First-principles data

formula	symmetry	theory	bulk modulus [GPa]
BaV3O8	P-1	r²SCAN+U	52
Ti3MnN	Cmcm, no. 63	r2SCAN meta-GGA	132
CaMg2In9	P4/mmm, no. 123	r2SCAN meta-GGA	44
C5H10N7NaO2	P-1	r²SCAN+rVV10	22